DFT results

| Crystal | Symmetry | Case | Method | Remark | Result |
|---|---|---|---|---|---|
| CaSn2 | R-3m | - | LDA | - | DOS within ~0.2 eV of EF 0.203 states/eV per atom; ⟨vF⟩ 4.782 10⁵ m/s |
| IrGaGe2 | Cmcm | (010) surface, 12.8 Å film | OFR2 | - | DOS within ~0.2 eV of EF 0.366 states/eV per atom |
| Ru2Ni3Cu2 | R-3m | - | r²SCAN+rVV10 | - | DOS within ~0.2 eV of EF 1.012 states/eV per atom; DOS spin polarization near EF -38.45 %; largest local magnetic moment (spin contribution) 0.830 μB |
| Sc4Zr5 | I4/mmm | - | r²SCAN+D3(BJ)+SOC | - | DOS within ~0.2 eV of EF 1.301 states/eV per atom |
| ordered Ba2.5Ca0.5Mg2 | P4/mmm | (1 0 1)-oriented surface, 8.4 Å thick layer | r2SCAN | doubtful | DOS within ~0.2 eV of EF 1.213 states/eV per atom |
| Ti2AlC | R3m | (11-20)-oriented surface, 9.1 Å thick layer | r2SCAN | - | DOS within ~0.2 eV of EF 0.696 states/eV per atom |
| YPd2Si | P63/mmc | - | SCAN+rVV10 | - | DOS within ~0.2 eV of EF 0.419 states/eV per atom |
| Nb2IrS6 | C2/m | - | rev-vdW-DF2 | - | DOS within ~0.2 eV of EF 0.168 states/eV per atom |
| Rb3Bi | - | thin film exposing the (110) face, about 10 Å thick, with potassium in place of the outermost rubidium | LDA | - | DOS within ~0.2 eV of EF 0.617 states/eV per atom |
| Ta4CN3 | P-6m2 | (11-20) surface, 5.9 Å film | vdW-DF2 | doubtful | DOS within ~0.2 eV of EF 0.548 states/eV per atom |
| Te | Pm-3m | (3 1 1)-oriented surface, 9.5 Å thick layer | HSE06 | doubtful | DOS within ~0.2 eV of EF 0.325 states/eV per atom |
| AuAg6Zn2 | - | thin film exposing the (110) face, around 11 Å in thickness, indices relative to the ordered structure's axes, outermost Ag exchanged for In | LDA | - | DOS within ~0.2 eV of EF 0.317 states/eV per atom |
| IrSnSe4 | C2/m | sheet, 2 layers | r²SCAN+D3(BJ) | - | DOS within ~0.2 eV of EF 0.613 states/eV per atom |
| CuTiGe | Pnma | (0 1 0)-oriented surface, 3.8 Å thick layer | r²SCAN+SOC | - | DOS within ~0.2 eV of EF 0.904 states/eV per atom |
| Ti6MoCo5 | Cmmm | (0 1 0)-oriented surface, 18.8 Å thick layer | r2SCAN | - | DOS within ~0.2 eV of EF 0.787 states/eV per atom |
| Mg3IrAu2 | P4/mmm | (1 0 1)-oriented surface, 15.0 Å thick layer | LDA | - | DOS within ~0.2 eV of EF 0.409 states/eV per atom |
| Ta5Mo4 | I4/mmm | (1 0 0)-oriented surface, 14.5 Å thick layer | HSE06 | - | DOS within ~0.2 eV of EF 0.574 states/eV per atom |
| Zr6AlO | R-3 | (11-20)-oriented surface, 12.5 Å thick layer | HSE06 | - | DOS within ~0.2 eV of EF 0.732 states/eV per atom |
| Hf3Te2 | I4/mmm | atomically thin sheet, number of layers: 3 | rVV10 | - | DOS within ~0.2 eV of EF 0.544 states/eV per atom |
| Ni2AgIn2 | P3m1 | (11-20)-oriented surface, 4.3 Å thick layer | HSE06 | doubtful | DOS within ~0.2 eV of EF 0.468 states/eV per atom |
| La3CoAl3Si2 | - | thin film exposing the (10-10) face, around 12 Å in thickness, indices relative to the ordered structure's axes, outermost La exchanged for Y | r2SCAN | - | DOS within ~0.2 eV of EF 0.492 states/eV per atom |
| AuAl | Pnma | - | v2-sregTM | - | DOS within ~0.2 eV of EF 0.233 states/eV per atom |
| Ti3MoC3 | Cmcm | (0 0 1)-oriented surface, 10.7 Å thick layer | PBEsol | - | DOS within ~0.2 eV of EF 0.352 states/eV per atom |
| BaAg2GaSn | P4/nmm | (1 0 0)-oriented surface, 11.8 Å thick layer | r2SCAN | - | DOS within ~0.2 eV of EF 0.545 states/eV per atom |